film of Ni (100) [Fm$\bar{3}$m] on Ba$_{3}$GeO (010) [Pnma] by r2SCAN+rVV10 with HSE06 band edges (remark: this method failed a lab check: a barrier's change between two metals on one substrate) → electron barrier 1.01 eV, hole barrier -0.429 eV
film of Rh (111) [Fm$\bar{3}$m] on NaYS$_{2}$ (0001) [R$\bar{3}$m] by r2SCAN+rVV10 with HSE06 band edges (remark: this method failed a lab check: a barrier's change between two metals on one substrate) → electron barrier 2.68 eV, hole barrier 0.503 eV
film of TiAl$_{3}$ (112) [I4/mmm] on ZnS (110) [F$\bar{4}$3m] by r2SCAN+rVV10 with HSE06 band edges (remark: this method failed a lab check: a barrier's change between two metals on one substrate) → electron barrier 1.13 eV, hole barrier 2.27 eV
In/AlGaAs$_{2}$ (110) by r2SCAN with HSE06 band edges (remark: this method failed a lab check: a barrier's change between two contacts on one III–V crystal; this method failed a lab check: a barrier's change between two nitrides or other such compounds on Si or Ge) → electron barrier 1.14 eV, hole barrier 0.604 eV